DFT results

diamond-cubic germanium (Fd-3m, cubic), Y<sub>Ge</sub> center, charge state -1, Y relaxed off-center; GGA-PBEsol (remark: from a small supercell, whose images affect the defect strongly; rough, as it relaxed to another structure than r2SCAN's; that move may be an artifact of one k-point; rough, as its distortion may be an artifact of one k-point); shortest Y–Ge distance among the neighbors of Y and of its initial site 2.78 Å; d(Y–Ge) for the 2nd closest Ge neighboring Y or its starting site 2.81 Å; interatomic distance from Y to its 3rd nearest Ge among the neighbours of Y and of its original site 2.95 Å; d(Y–Ge) for the 4th closest Ge atom among the neighbours of Y and of its initial site 2.97 Å; d(Y–Ge) for the 5th closest Ge atom among the neighbours of Y and of its initial site 3.05 Å; d(Y–Ge) for the 6th closest Ge atom among the neighbours of Y and of its initial site 3.24 Å